crystal	symmetry	functional	remark	energy of mixing from CaLaAlS4 and CaLaGaS4 in the P21/m structure [meV/atom]
Ca2La2AlGaS8	Pm, No. 6	LAK	doubtful: it includes the strain energy of another functional's geometry	0.161